DFT results

K2EuNbO4S (P4/nmm) by r2SCAN => calculated direct band gap 0.89 eV